Calculated properties

hexagonal La2Ni7 was studied in r2SCAN meta-GGA, where its width of hyperbolic range equals 0.00 eV and its mean interband ε2 from 800 to 2500 nm equals 49.
Mg5GaSn6 in #65 was studied in r2SCAN meta-GGA, where its width of hyperbolic range equals 0.00 eV and its mean interband ε2 from 800 to 2500 nm equals 51.
Within r2SCAN meta-GGA, ScZn2Ga3 in #65 is found to have a width of hyperbolic range of 0.00 eV and a mean interband ε2 from 800 to 2500 nm of 34.
LaZn6Ga2 in #123 was studied in r2SCAN meta-GGA, where its width of hyperbolic range equals 0.00 eV and its mean interband ε2 from 800 to 2500 nm equals 44.
CaPtZn11 in #12 was studied in r2SCAN meta-GGA, where its width of hyperbolic range equals 0.00 eV and its mean interband ε2 from 800 to 2500 nm equals 60.
PdPtAl2 in P21 was studied in r2SCAN meta-GGA, where its width of hyperbolic range equals 0.00 eV and its mean interband ε2 from 800 to 2500 nm equals 29.
MgPdZn11 in #12 was studied in r2SCAN meta-GGA, where its width of hyperbolic range equals 0.00 eV and its mean interband ε2 from 800 to 2500 nm equals 70.
Ba2Au4ZnSn3 in #115 was studied in r2SCAN meta-GGA, where its width of hyperbolic range equals 0.00 eV and its mean interband ε2 from 800 to 2500 nm equals 26.
Within r2SCAN meta-GGA, SrAuCd in #62 is found to have a width of hyperbolic range of 0.00 eV and a mean interband ε2 from 800 to 2500 nm of 33.
Within r2SCAN+rVV10, Ag2AlTeSe4 in #1 is found to have a width of hyperbolic range of 0.11 eV and a mean interband ε2 from 800 to 2500 nm of 6.5.
Within r2SCAN meta-GGA, PdPt3As in Cmcm is found to have a width of hyperbolic range of 0.00 eV and a mean interband ε2 from 800 to 2500 nm of 42.
Within r2SCAN meta-GGA, Ca6ZnGa in #139 is found to have a width of hyperbolic range of 0.00 eV and a mean interband ε2 from 800 to 2500 nm of 32.
LaAg7Zn5 in Imm2 was studied in r2SCAN meta-GGA, where its width of hyperbolic range equals 0.00 eV and its mean interband ε2 from 800 to 2500 nm equals 57.
Within r2SCAN+rVV10, In3Bi2 in #15 is found to have a width of hyperbolic range of 0.00 eV and a mean interband ε2 from 800 to 2500 nm of 55.
CuAuZn4 in C2/m was studied in r2SCAN meta-GGA, where its width of hyperbolic range equals 0.00 eV and its mean interband ε2 from 800 to 2500 nm equals 34.
Within r2SCAN meta-GGA, YRh2Ga3 in #63 is found to have a width of hyperbolic range of 0.00 eV and a mean interband ε2 from 800 to 2500 nm of 34.
Within r2SCAN meta-GGA, V4AuSiC2 in #187 is found to have a width of hyperbolic range of 0.00 eV and a mean interband ε2 from 800 to 2500 nm of 44.
Ca2IrCu3Sn4 in P-4m2 was studied in r2SCAN meta-GGA, where its width of hyperbolic range equals 0.00 eV and its mean interband ε2 from 800 to 2500 nm equals 36.
Within r2SCAN meta-GGA, SrPt2Zn9 in #141 is found to have a width of hyperbolic range of 0.00 eV and a mean interband ε2 from 800 to 2500 nm of 56.
Within r2SCAN meta-GGA, Mg3CuZn2 in #63 is found to have a width of hyperbolic range of 0.00 eV and a mean interband ε2 from 800 to 2500 nm of 72.
Ca2YNi6Zn9 in #191 was studied in r2SCAN meta-GGA, where its width of hyperbolic range equals 0.00 eV and its mean interband ε2 from 800 to 2500 nm equals 36.
Hf4Au2CN in P-3m1 was studied in r2SCAN meta-GGA, where its width of hyperbolic range equals 0.00 eV and its mean interband ε2 from 800 to 2500 nm equals 34.
Within r2SCAN meta-GGA, Ca2Au3Al4Si2 in #65 is found to have a width of hyperbolic range of 0.00 eV and a mean interband ε2 from 800 to 2500 nm of 24.
Within r2SCAN meta-GGA, CaPt2Ge in Cmcm is found to have a width of hyperbolic range of 0.20 eV and a mean interband ε2 from 800 to 2500 nm of 27.